First-principles data

the reaction Ru(dmpd)* → Ru(CH3C(CH)CHC(CH2)CH3)* + H* on Ru(0001) (dmpd: 2,4-dimethylpentadienyl) was studied in rev-vdW-DF2, where its C-H bond length in the transition state (breaking bond) equals 1.57 Å, its ν‡ (magnitude of the imaginary frequency, fixed slab) equals 814 cm⁻¹, its net Bader charge of the adsorbate at the transition state equals -0.53 e and its ΔE$_{ZPE}$‡ for the forward reaction equals -0.17 eV.